Within r²SCAN + spin-orbit coupling, free carriers (electrons) in As4 Ba2 Ga2 Sr1 (C2/m) (remark: The undoped crystal's own electrons and holes change the coefficient by 10 μV/K or more up to 10¹⁸ per cm³ at 300 K, up to 10¹⁹ at 600 K and up to 10²⁰ at 900 K, and the second set's often at heavier doping and lower temperature too. Those values hang on the gap, and on giving electrons and holes the same relaxation time. r2SCAN usually makes a gap too narrow. HSE06 gives these bands a gap of 0.44 eV) is found to have a largest ratio of power factor to scattering time at 300 K of 10 ×10¹⁰ W/(m K² s), a largest ratio of power factor to scattering time at 600 K of 24 ×10¹⁰ W/(m K² s) and a largest ratio of power factor to scattering time at 900 K of 31 ×10¹⁰ W/(m K² s).

Within r²SCAN + spin-orbit coupling, holes in Ag1 O6 Sb1 Sr2 (P2_1/c) (remark: The undoped crystal's own electrons and holes change the coefficient by 10 μV/K or more up to 10¹⁸ per cm³ at 900 K, and the second set's often at heavier doping and lower temperature too. Those values hang on the gap, and on giving electrons and holes the same relaxation time. r2SCAN usually makes a gap too narrow. HSE06 gives these bands a gap of 2.50 eV) is found to have a largest ratio of power factor to scattering time at 300 K of 14 ×10¹⁰ W/(m K² s), a largest ratio of power factor to scattering time at 600 K of 21 ×10¹⁰ W/(m K² s) and a largest ratio of power factor to scattering time at 900 K of 22 ×10¹⁰ W/(m K² s).

Holes in Si(PO4)(OH) (C2/c) was studied in r²SCAN + spin-orbit coupling, where its largest ratio of power factor to scattering time at 300 K equals 16 ×10¹⁰ W/(m K² s), its largest ratio of power factor to scattering time at 600 K equals 35 ×10¹⁰ W/(m K² s) and its largest ratio of power factor to scattering time at 900 K equals 45 ×10¹⁰ W/(m K² s).

Holes in ZnVAsO6 (P-31c) was studied in HSE06 + spin-orbit coupling, where its largest ratio of power factor to scattering time at 300 K equals 28 ×10¹⁰ W/(m K² s), its largest ratio of power factor to scattering time at 600 K equals 39 ×10¹⁰ W/(m K² s) and its largest ratio of power factor to scattering time at 900 K equals 43 ×10¹⁰ W/(m K² s).

Within r²SCAN + spin-orbit coupling, free carriers (electrons) in F6 Mg1 Sn1 Zn1 (P312) is found to have a largest ratio of power factor to scattering time at 300 K of 8.8 ×10¹⁰ W/(m K² s), a largest ratio of power factor to scattering time at 600 K of 24 ×10¹⁰ W/(m K² s) and a largest ratio of power factor to scattering time at 900 K of 39 ×10¹⁰ W/(m K² s).

Within HSE06 + spin-orbit coupling, free carriers (electrons) in Na5 O6 Re1 (C2/m) is found to have a largest ratio of power factor to scattering time at 300 K of 12 ×10¹⁰ W/(m K² s), a largest ratio of power factor to scattering time at 600 K of 18 ×10¹⁰ W/(m K² s) and a largest ratio of power factor to scattering time at 900 K of 17 ×10¹⁰ W/(m K² s).

Holes in stibiocolumbite (NbSbO4) was studied in HSE06 + spin-orbit coupling, where its largest ratio of power factor to scattering time at 300 K equals 11 ×10¹⁰ W/(m K² s), its largest ratio of power factor to scattering time at 600 K equals 24 ×10¹⁰ W/(m K² s) and its largest ratio of power factor to scattering time at 900 K equals 32 ×10¹⁰ W/(m K² s).

Within r²SCAN + spin-orbit coupling, free carriers (electrons) in O4 Sn1 Zr1 (I-4m2) is found to have a largest ratio of power factor to scattering time at 300 K of 2.9 ×10¹⁰ W/(m K² s), a largest ratio of power factor to scattering time at 600 K of 7.9 ×10¹⁰ W/(m K² s) and a largest ratio of power factor to scattering time at 900 K of 14 ×10¹⁰ W/(m K² s).

Within HSE06 + spin-orbit coupling, free carriers (electrons) in Ag1 K2 Nb1 S4 (Fddd) is found to have a largest ratio of power factor to scattering time at 300 K of 14 ×10¹⁰ W/(m K² s), a largest ratio of power factor to scattering time at 600 K of 17 ×10¹⁰ W/(m K² s) and a largest ratio of power factor to scattering time at 900 K of 17 ×10¹⁰ W/(m K² s).

Within r²SCAN + spin-orbit coupling, holes in Al1 Fe4 Si2 V1 (R-3m) (remark: The undoped crystal's own electrons and holes change the coefficient by 10 μV/K or more up to 10¹⁸ per cm³ at 600 K and up to 10¹⁹ at 900 K, and the second set's often at heavier doping and lower temperature too. Those values hang on the gap, and on giving electrons and holes the same relaxation time) is found to have a largest ratio of power factor to scattering time at 300 K of 10 ×10¹⁰ W/(m K² s), a largest ratio of power factor to scattering time at 600 K of 29 ×10¹⁰ W/(m K² s) and a largest ratio of power factor to scattering time at 900 K of 55 ×10¹⁰ W/(m K² s).

Free carriers (electrons) in β-trisilicon tetranitride was studied in r²SCAN + spin-orbit coupling, where its (PF/τ)_max (300 K, abs(S) ≥ 100 μV/K) equals 5.7 ×10¹⁰ W/(m K² s).

Within HSE06 + spin-orbit coupling, holes in Al2 Ge1 Mg1 N4 (I-42m) is found to have a largest ratio of power factor to scattering time at 300 K of 42 ×10¹⁰ W/(m K² s), a largest ratio of power factor to scattering time at 600 K of 76 ×10¹⁰ W/(m K² s) and a largest ratio of power factor to scattering time at 900 K of 86 ×10¹⁰ W/(m K² s).